DFT results

According to r2SCAN ΔSCF, a Zr atom (bonded to 6 O at 2.02 to 2.27 Å and 1 Cl at 2.57 Å; bonded to the added Cl; 3.5 Å into the monoclinic ZrO2(010) from the electrode's outer plane) at interstitial Cl (2.3 Å into the monoclinic ZrO2(010) from the electrode's outer plane) in a stack of monoclinic ZrO2(010) between TiN(001) electrodes with 5.5 more O per nm² (remark: atoms' shifts narrowly missed their lab check; one small model of the interface; a final state screened by an electron from the metal, up to 1 eV under the poorly screened one; the oxide's binding energies are probably too high) has a difference of the Zr 3d binding energy from that of gaseous ZrF4 (the solid's counted from the Fermi level, and the gas's from the vacuum level) of -9.44 eV.